Simulation summary

Task: estimate the r2SCAN+rVV10 result for melt-quenched amorphous Si0.61H0.39 (mass density 1.882 g cm⁻³) (remark: a learned potential made the glass).
Answer: E 60.047 GPa, mean coordination number 3.980, mean nearest-neighbour bond distance 2.347 Å, E_form 0.189 eV per atom and P 0.766 GPa

Q: What does r2SCAN+rVV10 give for melt-quenched amorphous H7N11O5Si77 (mass density 2.529 g cm⁻³) (remark: a learned potential made the glass)?
A: The E is 118.264 GPa, the mean nearest-neighbour bond distance is 2.186 Å, the E_form is -0.139 eV per atom and the P is 3.780 GPa.

Task: estimate the r2SCAN+rVV10 result for melt-quenched amorphous Si0.48C0.22N0.21B0.09 (mass density 2.613 g cm⁻³) (remark: a learned potential made the glass).
Answer: E 204.028 GPa, mean nearest-neighbour bond distance 1.906 Å, E_form -0.223 eV per atom and P -6.759 GPa

Q: What does r2SCAN+rVV10 give for melt-quenched amorphous C0.94Si0.06 (mass density 2.168 g cm⁻³) (remark: a learned potential made the glass)?
A: The E is 228.318 GPa, the mean coordination number is 3.125, the mean nearest-neighbour bond distance is 1.508 Å, the E_form is 0.612 eV per atom and the P is -3.460 GPa.

Task: estimate the r2SCAN+rVV10 result for melt-quenched amorphous Si0.67H0.33 (mass density 2.182 g cm⁻³) (remark: a learned potential made the glass).
Answer: E 86.332 GPa, mean coordination number 4.000, mean nearest-neighbour bond distance 2.323 Å, E_form 0.224 eV per atom and P 5.010 GPa

Task: estimate the r2SCAN+rVV10 result for melt-quenched amorphous Si0.64N0.26C0.1 (mass density 2.445 g cm⁻³) (remark: a learned potential made the glass).
Answer: E 155.514 GPa, mean nearest-neighbour bond distance 2.027 Å, E_form -0.256 eV per atom and P -4.926 GPa

Task: estimate the r2SCAN+rVV10 result for melt-quenched amorphous Si0.62N0.38 (mass density 2.332 g cm⁻³) (remark: a learned potential made the glass).
Answer: E 150.167 GPa, mean coordination number 3.567, mean nearest-neighbour bond distance 1.997 Å, E_form -0.537 eV per atom and P -5.832 GPa

Task: estimate the r2SCAN+rVV10 result for melt-quenched amorphous C59H20O10Si11 (mass density 2.711 g cm⁻³) (remark: a learned potential made the glass).
Answer: E 281.484 GPa, mean coordination number 3.430, mean nearest-neighbour bond distance 1.590 Å, E_form -0.102 eV per atom and P 12.295 GPa

Task: estimate the r2SCAN+rVV10 result for melt-quenched amorphous B0.79H0.14C0.07 (mass density 1.928 g cm⁻³) (remark: a learned potential made the glass).
Answer: E 222.138 GPa, mean coordination number 5.711, mean nearest-neighbour bond distance 1.771 Å, E_form 0.185 eV per atom and P -2.356 GPa

Q: What does r2SCAN+rVV10 give for amorphous Si76N24 at 2.463 g/cm³ (remark: a learned potential made the glass)?
A: The E is 144.740 GPa, the mean coordination number is 3.733, the mean nearest-neighbour bond distance is 2.128 Å, the E_form is -0.238 eV per atom and the P is -1.148 GPa.

Task: estimate the r2SCAN+rVV10 result for amorphous C41H34Si25 at 1.830 g/cm³ (remark: a learned potential made the glass).
Answer: E 103.046 GPa, mean nearest-neighbour bond distance 1.856 Å, E_form 0.072 eV per atom and P -3.089 GPa